ScTe [P6$_{3}$/mmc], Bi incorporated on the Sc sublattice (Bi$_{Sc}$), sublattice concentration 1/16
functional: PET-MAD-S 1.6 (machine-learned potential)
substitution energy: 3.53 eV